DFT results

We ran DFT (r2SCAN) on HgCd3Te4 (Pmm2) and found that its E$_{form}$ is -0.47 eV per atom.